Simulation summary

[r²SCAN+rVV10] GeSi2O6 [C2/c, no. 15]: formation energy = -2.6 eV/atom
[r2SCAN meta-GGA] AlGaCu2S4 [I-4, no. 82]: density = 3.96 g/cm³, energy above competing phases = 1 meV/atom, cohesive energy = 4.09 eV/atom
[r²SCAN+rVV10] HgTa28Te4Se4 [P-42m, no. 111]: bulk modulus = 46 GPa
[r2SCAN meta-GGA] CoYC [P42/mmc, no. 131]: shear modulus = 68 GPa, Young's modulus = 175 GPa
[r²SCAN+U] Ni2Na2C6O15 [R-3c, no. 167]: formation energy = -1.5 eV/atom
[HSEsol] Ba3Na2H4SBr2 [I4/mmm, no. 139]: magnetic moment = 0.0 μB/atom
[HSE06 hybrid DFT] Ba2As7I [P213, no. 198]: theoretical least direct gap = 2.30 eV
[r2SCAN meta-GGA] TiO2 [C2/m, no. 12]: bulk modulus = 196 GPa [expt.: TiO2 (tetragonal): bulk modulus 206 GPa (polycrystal, 293 K, isotropic average from single-crystal data)]
[r²SCAN+rVV10] PtP4F12 [I-43m, no. 217], (310) surface plane: surface energy = 0.1 J/m2
[r2SCAN meta-GGA] Sn16In15AgO56 [R-3m, no. 166]: density = 7.16 g/cm³, energy above competing phases = 116 meV/atom, cohesive energy = 4.54 eV/atom
[r²SCAN+rVV10] HfCs6TeF8 [Fm-3m, no. 225]: shear modulus = 13 GPa, Young's modulus = 32 GPa
[G0W0@r²SCAN, with the vacuum from r²SCAN] Cs3BS3 [P21/c, no. 14], (10-2) surface plane: electron affinity by G0W0 = 0.27 eV, ionisation energy by G0W0 at the most stable face = 4.87 eV
[r²SCAN+rVV10] CsSc2NbS4 [P2/c]: theoretical band gap = 0.0 eV
[r2SCAN meta-GGA] Zn9CuNi12RbSb2 [P4/nmm, no. 129]: elongation of the equilibrium shape = 1, flatness of the equilibrium shape = 7.43, share of the equilibrium shape on its main form of face = 80 %, mean surface energy of the equilibrium shape = 0.40 J/m², formation energy of a 5 nm particle = -0.127 eV per atom
[r2SCAN meta-GGA] ZrPt6Sn [Fm-3m]: bulk modulus = 231 GPa
[r2SCAN meta-GGA] Ni3CoSi4 [P21/m, no. 11], (012) surface plane, spin polarisation off: work function = 4.6 eV